Simulation summary

Within PET-OMat-S (machine-learned potential), FeCoPd2 [I4/mmm] is found to have a minimum optical phonon frequency ω_min at the Γ point (imaginary modes negative) of 119.5 cm^-1.
Within DFT-HSE06, the (11-20) face of Nb2Ta2Hf [R-3m] (11.7 Å film) is found to have a vacuum work function of 4.69 eV.
MnPdSrGe2 [I-4m2] was studied in r²SCAN-L, where its N(E) within ~0.2 eV of EF equals 0.427 states/eV per atom, its spin polarisation in the vicinity of the Fermi level equals 30.02 % and its maximum site-projected spin moment equals 3.432 μB.
Within HISS, the (100) face of Cs2GeCl5Br [I4mm] (7.3 Å film) is found to have an ionization potential of 8.06 eV.
Within optB88-vdW, a neutral Lu vacancy defect (next to 6 Se) in Lu4Se3S [Pm-3m] (32-atom cell, from the pure elements) (remark: doubtful: it includes the strain energy of another functional's geometry) is found to have a formation enthalpy of -0.75 eV.
Au3Ag3Ga [P63/m] was studied in PET-OMat-S (machine-learned potential), where its average volume per atom equals 17.7 Å3/atom.
Within r²SCAN+SOC, the (110) face of PdIrSi2 [Pmc2_1] (9.0 Å film) (remark: doubtful: it includes the strain energy of another functional's geometry) is found to have a surface energy per unit area of 1.59 J/m².
A substitutional Zr impurity at the La site in LaO2 [Immm] (1 in 10) was studied in DFT-HSE06, where its calculated largest spacing between adjacent energy levels near the Fermi level equals 2.365 eV, its calculated ε(lowest unoccupied) − ε(highest occupied) equals 2.365 eV, its M_tot per cell equals 1 μB and its maximum site-projected spin moment equals 0.381 μB.
Within DFT (LDA), the (001) face of MnSi2 [I4/mmm] (14.6 Å film) is found to have a calculated band-gap energy of 0.00 eV.
SnGe6S5Te2 [Imm2] was studied in DFT-r2SCAN, where its density ρ equals 4.823 g/cm^3, its mean NN distance equals 2.579 angstrom, its unit-cell parameter a equals 3.850 angstrom, its unit cell dimension b equals 5.708 angstrom, its lattice parameter c equals 30.40 angstrom and its average distance from S to its 6 nearest neighbors equals 2.879 angstrom.
Within DFT-HSE06, BaRu4Sb12 [Im-3] is found to have a N(E) within ~0.4 eV of EF of 0.485 states/eV per atom.
Within DFT-r2SCAN, a substitutional Pb impurity at the Bi site in Bi2Sb2Te3 [R-3m] (1 in 8) is found to have an energy of substitution of 0.38 eV.
The (100) face of TaBa2As3 [Cmcm] (6.4 Å film) was studied in SG4, where its calculated band-gap energy equals 0.00 eV.
The (10-10) face of In2La3Ge [P-3m1] (18.6 Å film) was studied in DFT-r2SCAN, where its surface energy per unit area equals 0.87 J/m².
Zn11PdCa [P-1] was studied in r²SCAN-L, where its N(E) within ~0.4 eV of EF equals 0.327 states/eV per atom.
The (100) face of CuPd2Sc [I4/mmm] (6.0 Å film) was studied in HSEsol (remark: doubtful: it includes the strain energy of another functional's geometry), where its surface energy per unit area equals 1.78 J/m².
Within BEEF-vdW, the (110) face of AuPdCa2 [Fm-3m] (10.0 Å film) (remark: doubtful: it includes the strain energy of another functional's geometry) is found to have a surface energy per unit area of 0.66 J/m².
Within DFT-r2SCAN, a neutral Sr vacancy defect in AlPt2TiSr [I-4m2] (25-atom cell) is found to have an average outward breathing displacement of the defect's nearest neighbours of -0.010 angstrom and a maximum change in position of a host atom of 0.073 angstrom.
The (110) face of CoRb3H6 [Fm-3m] (6.0 Å film) was studied in HISS+SOC, where its electron affinity (EA) equals 1.07 eV.
Within DFT-r2SCAN, the (110) surface of TiV5Mn4 [P4/mmm] (8.1 Å film) is found to have a surface energy per unit area of 3.07 J/m².
Within DFT-PBEsol, Ta substituting for W in WN2 [Fd-3m] (1 in 8) is found to have an energy of substitution of -0.05 eV.
Zr5Rh4Cu [P4/mmm] was studied in DFT-HSE06 (remark: doubtful: it includes the strain energy of another functional's geometry), where its E_f equals -0.76 eV per atom.
A sheet of YFBr2 [Immm] (4 layers) was studied in DFT-r2SCAN, where its ionization potential equals 7.79 eV.
ZnCu2Au [Pmmm] was studied in DFT (LDA), where its N(E) within ~0.2 eV of EF equals 0.277 states/eV per atom and its mean carrier speed at the Fermi energy equals 10.02 10⁵ m/s.
The (100) face of Ga2CuPtCa [P4/nmm] (8.5 Å film) was studied in DFT-r2SCAN, where its vacuum work function equals 4.00 eV.
Within PBEsol+DMFT, a neutral Al-on-Ti antisite in Ti6Ru7Al16 [Fm-3m] (29-atom cell) is found to have a maximum dynamically screened moment of a d shell in the paramagnetic state of 0.167 μB and a largest instantaneous d-electron local moment of 1.629 μB.
Within BEEF-vdW, the (001) face of La3PAs2 [Immm] (12.9 Å film) is found to have a surface energy per unit area of 1.11 J/m².
Within DFT-PBEsol, a neutral Hf vacancy (site 3 of 3) in a sheet of Hf2SSe3 (36-atom cell, from the pure elements) (remark: doubtful) is found to have a formation enthalpy of 7.42 eV.
A substitutional Be impurity at the Cu site in CsCl-type CuPd (1 in 16) was studied in rMS-RPBEl, where its N(E) within ~0.4 eV of EF equals 0.911 states/eV per atom.
MgCo2O3 [Immm] was studied in PET-OMat-S (machine-learned potential) (remark: not the ground state), where its average volume per atom equals 9.8 Å3/atom.
A neutral In vacancy defect (3-fold site) in In3Ir [Cmcm] (24-atom cell) was studied in DFT-PBEsol, where its N(E) within ~0.4 eV of EF equals 0.422 states/eV per atom.
Within DFT-r2SCAN, the (110) face of RhMnHf2 [Fm-3m] (6.7 Å film) is found to have a vacuum work function of 4.16 eV.